Simulation summary

[r2SCANh] wurtzite-stannite Cu2CdGeS4 (Pmn21): ε∞ = 6.81, min ω_opt(Γ) = 50 cm^-1, maximum zone-center phonon frequency with LO-TO splitting = 411 cm^-1
[DFT-HSE06] alpha-TiY2O5: ε∞ = 3.86, min ω_opt(Γ) = 88 cm^-1, maximum zone-center phonon frequency with LO-TO splitting = 905 cm^-1
[DFT-r2SCAN] triclinic CsSb2S4 (No. 2): ε∞ = 6.93
[DFT-HSE06] Sr5Ga6O14 (P21/c): ε∞ = 3.11, min ω_opt(Γ) = 41 cm^-1, maximum zone-center phonon frequency with LO-TO splitting = 769 cm^-1
[DFT-r2SCAN] CaAl2O4 (P21/m): ε∞ = 3.08, wavenumber of the softest optical phonon = 157 cm^-1, maximum zone-center phonon frequency with LO-TO splitting = 843 cm^-1, 1/ε∞ − 1/ε_0 = 0.223
[PBE0] rhombohedral HfMgO3 (No. 148): ε∞ = 3.55, min ω_opt(Γ) = 132 cm^-1, maximum zone-center phonon frequency with LO-TO splitting = 723 cm^-1
[HSE06, on the structure from r2SCAN] trigonal MnBaTeO6 (No. 149): ε∞ = 3.80
[DFT-r2SCAN] Sc2ZnO4 spinel: ε∞ = 4.15, min ω_opt(Γ) = 117 cm^-1, maximum zone-center phonon frequency with LO-TO splitting = 674 cm^-1, average polar-mode frequency ⟨ω⟩ = 303 cm^-1, lowest principal value of static εr = 15.5
[r2SCAN0] Na3Lu(PO4)2 (C2/m): ε∞ = 2.46, min ω_opt(Γ) = 56 cm^-1, maximum zone-center phonon frequency with LO-TO splitting = 1234 cm^-1
[r2SCANh] thortveitite-type Mg2As2O7: ε∞ = 2.88, min ω_opt(Γ) = -70 cm^-1, maximum zone-center phonon frequency with LO-TO splitting = 1106 cm^-1
[DFT-r2SCAN] ScAlO3 (R3c): ε∞ = 3.91, min ω_opt(Γ) = 242 cm^-1, maximum zone-center phonon frequency with LO-TO splitting = 804 cm^-1, average polar-mode frequency ⟨ω⟩ = 352 cm^-1
[HSE06+D3] chalcopyrite GaCuTe2: ε∞ = 9.42, min ω_opt(Γ) = 55 cm^-1, maximum zone-center phonon frequency with LO-TO splitting = 236 cm^-1; vs experiment: electronic permittivity = 8 (298 K, from refractive index squared)